DFT (r2SCAN) gives a periodically ordered alloy containing 1 Pd_W per 16 W lattice sites in tungsten [No. 229] (W15Pd (Pm-3m), neutral cell, [100] uniaxial tension with lateral and shear stresses relaxed) a strain energy (at 15% tensile strain) of 239.9 meV/atom and a strain energy (at 17.5% tensile strain) of 293.9 meV/atom.

DFT (r2SCAN) predicts that an ordered alloy with Si on 1 of 32 Ge sites in Ge [Fd-3m] (neutral Ge31Si cell of symmetry I-43m, in tension along [111], other stresses relaxed) has a strain energy (at 1% tensile strain) of 1.1 meV/atom, a strain energy (at 2.5% tensile strain) of 6.6 meV/atom, a strain energy (at 5% tensile strain) of 25.4 meV/atom, a strain energy (at 7.5% tensile strain) of 54.4 meV/atom, a strain energy (at 10% tensile strain) of 91.7 meV/atom and a strain energy (at 12.5% tensile strain) of 135.9 meV/atom.

DFT (r2SCAN) gives osmium [No. 194] ([2-1-10] tensile deformation with full transverse and shear relaxation) a strain energy (at 13.8% tensile strain) of 329.5 meV/atom and a strain energy (at 15% tensile strain) of 369.0 meV/atom.

DFT (r2SCAN) predicts that ruthenium [No. 194] ([2-1-13] tensile deformation with full transverse and shear relaxation) (remark: past the first instability in r2SCAN) has a strain energy (at 7.5% tensile strain) of 99.8 meV/atom, a strain energy (at 8.8% tensile strain) of 129.8 meV/atom, a strain energy (at 10% tensile strain) of 161.1 meV/atom, a strain energy (at 11.1% tensile strain) of 188.7 meV/atom, a strain energy (at 12.5% tensile strain) of 224.6 meV/atom and a strain energy (at 15% tensile strain) of 281.4 meV/atom.

DFT (r2SCAN) predicts that zirconium carbide [No. 225] ((110)[1-10] shear loading, all other σij = 0) has a strain energy (at 1.4% shear strain) of 1.4 meV/atom, a strain energy (at 3.5% shear strain) of 9.0 meV/atom, a strain energy (at 7% shear strain) of 35.4 meV/atom and a strain energy (at 10.5% shear strain) of 77.9 meV/atom.

DFT (r2SCAN) predicts that scandium trialuminide [No. 221] (L12 structure, uniaxial-strain loading normal to (110) (transverse strains zero)) (remark: past the first instability in r2SCAN) has a strain energy (at 24% tensile strain) of 278.2 meV/atom, a strain energy (at 27% tensile strain) of 326.5 meV/atom, a strain energy (at 30% tensile strain) of 376.0 meV/atom, a strain energy (at 33% tensile strain) of 426.4 meV/atom, a strain energy (at 36% tensile strain) of 477.3 meV/atom and a strain energy (at 39% tensile strain) of 528.1 meV/atom.

DFT (r2SCAN) gives BTO [No. 99] (tetragonal perovskite cell, [111] tension, otherwise stress-free) (remark: in r2SCAN the structure is unstable, or nearly so, even before it's strained) a strain energy (at 8.1% tensile strain) of 40.6 meV/atom.